Relaxed structures from a DFT study of Fe on Ga's site at the perfect basal screw dislocation in GaN (P63mc)

They can include metastable forms and reference structures, such as a clean host or a free molecule. Learned potentials proposed many of the starting structures, and made any amorphous part.

The defect in the perfect supercell (FeGa287N288, net moment 5 μB), relaxed in r2SCAN:
576
Lattice="16.5425 -15.5511 0 16.5425 15.5511 0 0 0 12.7345" pbc="T T T"
N 18.381 -13.591 0
Ga 14.704 -12.964 0
N 14.704 -11.011 0
N 20.221 -11.009 0
Ga 12.866 -10.372 0
Ga 18.381 -10.375 0
N 12.866 -8.419 0
N 18.381 -8.42 0
N 23.895 -8.419 0
Ga 9.19 -7.78 0
Ga 14.704 -7.78 0
Ga 20.218 -7.781 0
N 9.19 -5.827 0
N 14.704 -5.827 0
N 20.219 -5.827 0
N 25.733 -5.827 0
Ga 7.352 -5.188 0
Ga 12.866 -5.188 0
Ga 18.381 -5.189 0
Ga 23.895 -5.188 0
N 7.352 -3.235 0
N 12.867 -3.235 0
N 18.381 -3.235 0
N 23.895 -3.235 0
N 29.408 -3.235 0
Ga 3.679 -2.6 0
Ga 9.19 -2.597 0
Ga 14.705 -2.597 0
Ga 20.219 -2.597 0
Ga 25.733 -2.597 0
N 3.697 -0.65 0
N 9.191 -0.643 0
N 14.705 -0.643 0
N 20.219 -0.644 0
N 25.732 -0.644 0
N 31.246 -0.644 0
Fe 1.838 -0.007 0
Ga 7.353 -0.005 0
Ga 12.867 -0.005 0
Ga 18.381 -0.005 0
Ga 23.894 -0.005 0
Ga 29.407 -0.005 0
N 7.353 1.948 0
N 12.867 1.948 0
N 18.381 1.948 0
N 23.895 1.948 0
N 29.409 1.948 0
Ga 3.68 2.588 0
Ga 9.191 2.587 0
Ga 14.705 2.587 0
Ga 20.219 2.587 0
Ga 25.732 2.587 0
N 9.191 4.54 0
N 14.705 4.54 0
N 20.219 4.54 0
N 25.733 4.54 0
Ga 7.353 5.179 0
Ga 12.867 5.179 0
Ga 18.381 5.179 0
Ga 23.895 5.179 0
N 12.866 7.132 0
N 18.381 7.132 0
N 23.895 7.132 0
Ga 9.19 7.771 0
Ga 14.704 7.77 0
Ga 20.219 7.77 0
N 14.704 9.723 0
N 20.219 9.723 0
Ga 12.866 10.362 0
Ga 18.381 10.362 0
N 18.381 12.316 0
Ga 14.704 12.954 0
N 15.623 -13.603 1.593
Ga 17.46 -12.963 1.595
N 11.947 -11.011 1.592
N 17.461 -11.009 1.594
Ga 15.623 -10.371 1.592
Ga 21.139 -10.371 1.592
N 10.109 -8.419 1.592
N 15.623 -8.418 1.592
N 21.138 -8.418 1.592
Ga 11.947 -7.78 1.592
Ga 17.462 -7.781 1.592
Ga 22.976 -7.78 1.592
N 6.434 -5.828 1.592
N 11.948 -5.827 1.592
N 17.462 -5.827 1.592
N 22.976 -5.827 1.592
Ga 10.11 -5.189 1.592
Ga 15.624 -5.189 1.592
Ga 21.138 -5.189 1.592
Ga 26.652 -5.189 1.592
N 4.596 -3.237 1.593
N 10.11 -3.235 1.592
N 15.624 -3.235 1.592
N 21.138 -3.235 1.592
N 26.651 -3.235 1.592
Ga 6.434 -2.596 1.592
Ga 11.948 -2.597 1.592
Ga 17.462 -2.597 1.592
Ga 22.976 -2.597 1.592
Ga 28.489 -2.597 1.592
N 0.909 -0.65 1.609
N 6.438 -0.643 1.594
N 11.948 -0.643 1.592
N 17.462 -0.644 1.592
N 22.975 -0.644 1.592
N 28.489 -0.643 1.592
Ga 4.599 -0.004 1.595
Ga 10.11 -0.005 1.592
Ga 15.624 -0.005 1.592
Ga 21.137 -0.005 1.592
Ga 26.651 -0.005 1.592
Ga 32.162 -0.005 1.593
N 4.597 1.949 1.592
N 10.11 1.948 1.592
N 15.624 1.948 1.592
N 21.138 1.948 1.592
N 26.651 1.948 1.592
Ga 6.435 2.587 1.592
Ga 11.948 2.587 1.592
Ga 17.462 2.587 1.592
Ga 22.976 2.587 1.592
Ga 28.489 2.587 1.592
N 6.434 4.54 1.592
N 11.948 4.54 1.592
N 17.462 4.54 1.592
N 22.976 4.54 1.592
Ga 10.11 5.179 1.592
Ga 15.624 5.179 1.592
Ga 21.138 5.179 1.592
Ga 26.652 5.179 1.592
N 10.11 7.132 1.592
N 15.624 7.132 1.592
N 21.138 7.132 1.592
Ga 11.947 7.771 1.592
Ga 17.462 7.77 1.592
Ga 22.976 7.77 1.592
N 11.947 9.724 1.592
N 17.462 9.724 1.592
Ga 15.623 10.361 1.592
Ga 21.138 10.361 1.592
N 15.622 12.314 1.592
Ga 17.46 12.95 1.594
N 18.381 -13.603 3.185
Ga 14.703 -12.964 3.184
N 14.704 -11.011 3.184
N 20.219 -11.011 3.184
Ga 12.866 -10.372 3.184
Ga 18.381 -10.371 3.184
N 12.866 -8.419 3.184
N 18.381 -8.418 3.184
N 23.895 -8.419 3.184
Ga 9.19 -7.78 3.184
Ga 14.704 -7.78 3.184
Ga 20.219 -7.78 3.184
N 9.191 -5.827 3.184
N 14.705 -5.827 3.184
N 20.219 -5.827 3.184
N 25.733 -5.827 3.184
Ga 7.352 -5.189 3.184
Ga 12.867 -5.189 3.184
Ga 18.381 -5.189 3.184
Ga 23.895 -5.188 3.184
N 7.353 -3.235 3.184
N 12.867 -3.235 3.184
N 18.381 -3.235 3.184
N 23.895 -3.235 3.184
N 29.408 -3.235 3.184
Ga 3.677 -2.597 3.184
Ga 9.191 -2.597 3.184
Ga 14.705 -2.597 3.184
Ga 20.219 -2.597 3.184
Ga 25.733 -2.597 3.184
N 3.677 -0.644 3.184
N 9.192 -0.643 3.184
N 14.705 -0.643 3.184
N 20.219 -0.644 3.184
N 25.732 -0.643 3.184
N 31.242 -0.643 3.186
Ga 1.839 -0.005 3.187
Ga 7.355 -0.005 3.185
Ga 12.867 -0.005 3.184
Ga 18.381 -0.005 3.184
Ga 23.894 -0.005 3.184
Ga 29.406 -0.004 3.185
N 7.353 1.949 3.184
N 12.867 1.948 3.184
N 18.381 1.948 3.184
N 23.895 1.948 3.184
N 29.408 1.949 3.184
Ga 3.676 2.587 3.184
Ga 9.191 2.587 3.184
Ga 14.705 2.587 3.184
Ga 20.219 2.587 3.184
Ga 25.732 2.587 3.184
N 9.191 4.54 3.184
N 14.705 4.54 3.184
N 20.219 4.54 3.184
N 25.733 4.54 3.184
Ga 7.353 5.179 3.184
Ga 12.867 5.179 3.184
Ga 18.381 5.179 3.184
Ga 23.895 5.179 3.184
N 12.866 7.132 3.184
N 18.381 7.132 3.184
N 23.895 7.132 3.184
Ga 9.19 7.771 3.184
Ga 14.704 7.77 3.184
Ga 20.219 7.77 3.184
N 14.704 9.724 3.184
N 20.219 9.723 3.184
Ga 12.866 10.363 3.184
Ga 18.381 10.361 3.184
N 18.382 12.314 3.185
Ga 14.704 12.955 3.184
N 15.623 -13.603 4.775
Ga 17.461 -12.964 4.776
N 11.947 -11.011 4.776
N 17.462 -11.01 4.776
Ga 15.623 -10.372 4.776
Ga 21.138 -10.372 4.776
N 10.109 -8.419 4.776
N 15.624 -8.419 4.776
N 21.138 -8.419 4.776
Ga 11.947 -7.78 4.776
Ga 17.462 -7.78 4.776
Ga 22.976 -7.78 4.776
N 6.434 -5.827 4.776
N 11.948 -5.827 4.776
N 17.462 -5.827 4.776
N 22.976 -5.827 4.776
Ga 10.11 -5.189 4.776
Ga 15.624 -5.188 4.776
Ga 21.138 -5.188 4.776
Ga 26.652 -5.189 4.776
N 4.596 -3.235 4.776
N 10.11 -3.235 4.776
N 15.624 -3.235 4.775
N 21.138 -3.235 4.776
N 26.651 -3.235 4.776
Ga 6.434 -2.597 4.776
Ga 11.948 -2.597 4.776
Ga 17.462 -2.597 4.775
Ga 22.976 -2.597 4.775
Ga 28.49 -2.597 4.776
N 0.919 -0.643 4.779
N 6.434 -0.643 4.776
N 11.948 -0.643 4.776
N 17.462 -0.644 4.775
N 22.975 -0.643 4.775
N 28.488 -0.643 4.776
Ga 4.596 -0.005 4.776
Ga 10.111 -0.005 4.776
Ga 15.624 -0.005 4.775
Ga 21.137 -0.005 4.775
Ga 26.65 -0.005 4.776
Ga 32.166 -0.005 4.775
N 4.596 1.948 4.775
N 10.11 1.948 4.776
N 15.624 1.948 4.775
N 21.138 1.948 4.775
N 26.651 1.948 4.776
Ga 6.434 2.587 4.776
Ga 11.948 2.587 4.776
Ga 17.462 2.587 4.775
Ga 22.975 2.587 4.775
Ga 28.489 2.587 4.776
N 6.434 4.54 4.776
N 11.948 4.54 4.776
N 17.462 4.54 4.776
N 22.976 4.54 4.775
Ga 10.11 5.179 4.776
Ga 15.624 5.179 4.776
Ga 21.138 5.179 4.776
Ga 26.652 5.179 4.776
N 10.11 7.132 4.776
N 15.624 7.132 4.776
N 21.138 7.132 4.776
Ga 11.948 7.771 4.776
Ga 17.462 7.77 4.776
Ga 22.976 7.771 4.776
N 11.947 9.724 4.776
N 17.462 9.724 4.776
Ga 15.624 10.363 4.776
Ga 21.138 10.362 4.776
N 15.624 12.316 4.775
Ga 17.462 12.955 4.776
N 18.381 -13.602 6.367
Ga 14.704 -12.964 6.367
N 14.704 -11.011 6.367
N 20.219 -11.01 6.367
Ga 12.866 -10.372 6.367
Ga 18.381 -10.372 6.367
N 12.866 -8.419 6.367
N 18.381 -8.419 6.367
N 23.895 -8.419 6.367
Ga 9.19 -7.78 6.367
Ga 14.704 -7.78 6.367
Ga 20.219 -7.78 6.367
N 9.191 -5.827 6.367
N 14.705 -5.827 6.367
N 20.219 -5.827 6.367
N 25.733 -5.827 6.367
Ga 7.352 -5.189 6.367
Ga 12.867 -5.189 6.367
Ga 18.381 -5.188 6.367
Ga 23.895 -5.189 6.367
N 7.353 -3.235 6.367
N 12.867 -3.235 6.367
N 18.381 -3.235 6.367
N 23.895 -3.235 6.367
N 29.409 -3.235 6.367
Ga 3.676 -2.597 6.367
Ga 9.191 -2.597 6.367
Ga 14.705 -2.597 6.367
Ga 20.219 -2.597 6.367
Ga 25.732 -2.597 6.367
N 3.677 -0.643 6.367
N 9.191 -0.643 6.367
N 14.705 -0.643 6.367
N 20.219 -0.643 6.367
N 25.732 -0.643 6.367
N 31.246 -0.643 6.367
Ga 1.839 -0.004 6.367
Ga 7.353 -0.005 6.367
Ga 12.867 -0.005 6.367
Ga 18.381 -0.005 6.367
Ga 23.894 -0.005 6.367
Ga 29.408 -0.005 6.367
N 7.353 1.949 6.367
N 12.867 1.948 6.367
N 18.381 1.948 6.367
N 23.894 1.948 6.367
N 29.409 1.948 6.367
Ga 3.677 2.587 6.367
Ga 9.191 2.587 6.367
Ga 14.705 2.587 6.367
Ga 20.219 2.587 6.367
Ga 25.732 2.587 6.367
N 9.191 4.54 6.367
N 14.705 4.54 6.367
N 20.219 4.54 6.367
N 25.733 4.54 6.367
Ga 7.353 5.179 6.367
Ga 12.867 5.179 6.367
Ga 18.381 5.179 6.367
Ga 23.895 5.179 6.367
N 12.867 7.132 6.367
N 18.381 7.132 6.367
N 23.895 7.132 6.367
Ga 9.191 7.771 6.367
Ga 14.705 7.771 6.367
Ga 20.219 7.771 6.367
N 14.705 9.724 6.367
N 20.219 9.724 6.367
Ga 12.866 10.363 6.367
Ga 18.381 10.362 6.367
N 18.381 12.316 6.367
Ga 14.704 12.955 6.367
N 15.623 -13.603 7.959
Ga 17.461 -12.964 7.958
N 11.947 -11.011 7.959
N 17.461 -11.01 7.959
Ga 15.623 -10.372 7.959
Ga 21.138 -10.372 7.959
N 10.109 -8.419 7.959
N 15.624 -8.419 7.959
N 21.138 -8.419 7.959
Ga 11.947 -7.78 7.959
Ga 17.462 -7.78 7.959
Ga 22.976 -7.78 7.959
N 6.434 -5.827 7.959
N 11.948 -5.827 7.959
N 17.462 -5.827 7.959
N 22.976 -5.827 7.959
Ga 10.11 -5.189 7.959
Ga 15.624 -5.188 7.959
Ga 21.138 -5.188 7.959
Ga 26.652 -5.188 7.959
N 4.596 -3.235 7.959
N 10.11 -3.235 7.959
N 15.624 -3.235 7.959
N 21.138 -3.235 7.959
N 26.651 -3.235 7.959
Ga 6.434 -2.597 7.959
Ga 11.948 -2.597 7.959
Ga 17.462 -2.597 7.959
Ga 22.976 -2.597 7.959
Ga 28.49 -2.597 7.959
N 0.919 -0.643 7.956
N 6.434 -0.643 7.959
N 11.948 -0.643 7.959
N 17.462 -0.644 7.959
N 22.975 -0.643 7.959
N 28.488 -0.643 7.958
Ga 4.596 -0.005 7.959
Ga 10.111 -0.005 7.959
Ga 15.624 -0.005 7.959
Ga 21.137 -0.005 7.959
Ga 26.65 -0.005 7.959
Ga 32.166 -0.005 7.959
N 4.596 1.949 7.959
N 10.11 1.948 7.959
N 15.624 1.948 7.959
N 21.137 1.948 7.959
N 26.651 1.948 7.959
Ga 6.434 2.587 7.959
Ga 11.948 2.587 7.959
Ga 17.462 2.587 7.959
Ga 22.975 2.587 7.959
Ga 28.489 2.587 7.959
N 6.434 4.54 7.959
N 11.948 4.54 7.959
N 17.462 4.54 7.959
N 22.976 4.54 7.959
Ga 10.11 5.179 7.959
Ga 15.624 5.179 7.959
Ga 21.138 5.178 7.959
Ga 26.652 5.179 7.959
N 10.11 7.132 7.959
N 15.624 7.132 7.959
N 21.138 7.132 7.959
Ga 11.948 7.771 7.959
Ga 17.462 7.77 7.959
Ga 22.976 7.771 7.959
N 11.947 9.724 7.959
N 17.462 9.723 7.959
Ga 15.624 10.363 7.959
Ga 21.138 10.362 7.959
N 15.624 12.316 7.959
Ga 17.462 12.955 7.959
N 18.381 -13.602 9.55
N 31.242 -0.643 9.549
Ga 1.839 -0.004 9.547
Ga 7.355 -0.004 9.549
N 18.382 12.314 9.55
Ga 14.703 -12.964 9.55
N 14.704 -11.011 9.55
N 20.219 -11.011 9.551
Ga 12.866 -10.372 9.551
Ga 18.381 -10.371 9.55
N 12.866 -8.419 9.551
N 18.381 -8.418 9.551
N 23.895 -8.419 9.551
Ga 9.19 -7.78 9.551
Ga 14.704 -7.78 9.551
Ga 20.219 -7.78 9.551
N 9.191 -5.827 9.551
N 14.705 -5.827 9.551
N 20.219 -5.827 9.551
N 25.733 -5.827 9.551
Ga 7.353 -5.189 9.551
Ga 12.867 -5.188 9.551
Ga 18.381 -5.189 9.551
Ga 23.895 -5.188 9.551
N 7.353 -3.235 9.551
N 12.867 -3.235 9.551
N 18.381 -3.235 9.551
N 23.895 -3.235 9.551
N 29.408 -3.235 9.551
Ga 3.677 -2.597 9.55
Ga 9.191 -2.597 9.551
Ga 14.705 -2.597 9.551
Ga 20.219 -2.597 9.551
Ga 25.733 -2.597 9.551
N 3.677 -0.644 9.55
N 9.192 -0.643 9.55
N 14.705 -0.643 9.551
N 20.219 -0.644 9.551
N 25.732 -0.643 9.551
Ga 12.867 -0.005 9.551
Ga 18.381 -0.005 9.551
Ga 23.894 -0.005 9.551
Ga 29.406 -0.005 9.55
N 7.353 1.949 9.55
N 12.867 1.948 9.551
N 18.381 1.948 9.551
N 23.895 1.948 9.551
N 29.408 1.949 9.551
Ga 3.676 2.587 9.551
Ga 9.191 2.587 9.551
Ga 14.705 2.587 9.551
Ga 20.219 2.587 9.551
Ga 25.732 2.587 9.551
N 9.191 4.54 9.551
N 14.705 4.54 9.551
N 20.219 4.54 9.551
N 25.733 4.54 9.551
Ga 7.353 5.179 9.551
Ga 12.867 5.179 9.551
Ga 18.381 5.178 9.551
Ga 23.895 5.179 9.551
N 12.866 7.132 9.551
N 18.381 7.132 9.551
N 23.895 7.132 9.551
Ga 9.191 7.771 9.551
Ga 14.704 7.77 9.551
Ga 20.219 7.77 9.551
N 14.704 9.723 9.551
N 20.219 9.723 9.551
Ga 12.866 10.363 9.551
Ga 18.381 10.361 9.55
Ga 14.704 12.955 9.551
N 15.622 -13.602 11.142
Ga 17.46 -12.963 11.14
N 11.947 -11.011 11.143
N 17.461 -11.009 11.141
Ga 15.623 -10.371 11.142
Ga 21.139 -10.371 11.142
N 10.109 -8.419 11.143
N 15.623 -8.418 11.143
N 21.138 -8.418 11.142
Ga 11.947 -7.78 11.143
Ga 17.462 -7.781 11.143
Ga 22.976 -7.78 11.143
N 6.434 -5.828 11.143
N 11.947 -5.827 11.143
N 17.462 -5.827 11.143
N 22.976 -5.827 11.143
Ga 10.11 -5.189 11.143
Ga 15.624 -5.189 11.143
Ga 21.138 -5.189 11.143
Ga 26.652 -5.188 11.143
N 4.596 -3.237 11.141
N 10.11 -3.235 11.143
N 15.624 -3.235 11.143
N 21.138 -3.235 11.143
N 26.651 -3.235 11.143
Ga 6.434 -2.596 11.142
Ga 11.948 -2.597 11.143
Ga 17.462 -2.597 11.143
Ga 22.976 -2.597 11.143
Ga 28.49 -2.597 11.143
N 0.909 -0.65 11.126
N 6.438 -0.643 11.14
N 11.948 -0.643 11.143
N 17.462 -0.644 11.143
N 22.975 -0.644 11.143
N 28.489 -0.643 11.143
Ga 4.599 -0.004 11.14
Ga 10.11 -0.005 11.143
Ga 15.624 -0.005 11.143
Ga 21.137 -0.005 11.143
Ga 26.651 -0.005 11.143
Ga 32.162 -0.004 11.141
N 4.597 1.949 11.142
N 10.11 1.948 11.143
N 15.624 1.948 11.143
N 21.138 1.948 11.143
N 26.651 1.948 11.143
Ga 6.435 2.587 11.142
Ga 11.948 2.587 11.143
Ga 17.462 2.587 11.143
Ga 22.975 2.587 11.143
Ga 28.489 2.587 11.143
N 6.434 4.54 11.143
N 11.948 4.54 11.143
N 17.462 4.54 11.143
N 22.976 4.54 11.143
Ga 10.11 5.179 11.143
Ga 15.624 5.179 11.143
Ga 21.138 5.178 11.143
Ga 26.652 5.179 11.143
N 10.11 7.132 11.143
N 15.624 7.132 11.143
N 21.138 7.132 11.143
Ga 11.947 7.771 11.143
Ga 17.462 7.77 11.143
Ga 22.976 7.77 11.143
N 11.947 9.724 11.143
N 17.462 9.723 11.143
Ga 15.623 10.361 11.143
Ga 21.138 10.361 11.142
N 15.622 12.314 11.143
Ga 17.46 12.951 11.14
